Simulation summary

Compound  Symmetry  Case  Theory  Remark  Result  experiment
W2GaC  R3m  -1.2% biaxial strain in the (0001) plane  PBEsol  -  volume 12.8 A^3/atom  -
Mg2AuAg  Fm-3m  -  PBEsol  -  elastic stiffness constant C44 59.29 GPa; Poisson's ratio νH in the Hill approximation 0.327; longitudinal sound velocity vl (polycrystalline) 3.897 km s⁻¹; transverse elastic wave velocity in the polycrystal 1.974 km s⁻¹; θD from the mean sound velocity 254.4 K  -
GaInP2  C2/m  -  LDA  -  computed energy gap 0.41 eV  GaInP2 (phase not stated): band gap 1.83 eV (p-type layer in tandem cell)
Fr2PI5  I4mm  -  LDA+SOC  doubtful: it includes the strain energy of another functional's geometry  ΔEf -1.06 eV atom⁻¹  -
Li3PO4 (lithium orthophosphate)  P-3m1  -  r²SCAN+D3(BJ)  -  electron effective mass m* 0.66 m0  -
BaMnZnF6  P312  -  MACE-MPA-0 (machine-learned potential)  -  min. optical phonon freq. at Γ (imag. as negative) 56.14 cm⁻¹  -
CsSbO2  C2/c  -  r2SCAN  -  min. optical phonon freq. at Γ (imag. as negative) 48.69 cm⁻¹; average κL at 300 K 1.430 W m-1 K-1; average lattice thermal conductivity of the isotopically pure crystal at 300 K 1.431 W m-1 K-1  -
Mn2RhB2  Cmmm  -  r2SCAN  -  magnetization M 1.33 μB per atom  -
PbS2 (lead disulfide)  I4/mcm  +1.2% axial strain in the [100] direction  PBEsol  -  E_strained − E_unstrained 0.388 meV per atom; applied uniaxial stress (σ > 0 for tension) 0.458 GPa  -
Ga3AlN3Sb  Cm  biaxially strained by +1.2% in the (001) plane  r2SCAN  without LO-TO splitting  highest optical phonon frequency at Γ 602 cm⁻¹  -
In5PAsSb3  R3m  -  vdW-DF-cx  -  DOS near EF (about ±0.2 eV) 0.050 states/eV per atom  -
Be5STe4  R3m  biaxially strained by +2% in the (10-10) plane  r2SCAN  -  min. optical phonon freq. at Γ (imag. as negative) 48.85 cm⁻¹  -